Computed values

Crystal, System, Theory, Remark, Energy barrier measured from the isolated adsorbed reactants [eV]
the reaction BH3* + F* → BH2* + HF* on Rh(111) precovered with 11.9 F per nm², 1.01 nm² cell, rev-vdW-DF2, "this method missed its lab check on clean surfaces' barriers; only an estimate, as no saddle converged", 0.45
step in which adsorbed C₂H₄ and adsorbed O react to give adsorbed CH₂CH and adsorbed OH on Ir(100), -, RPBE//rev-vdW-DF2, -, 1.07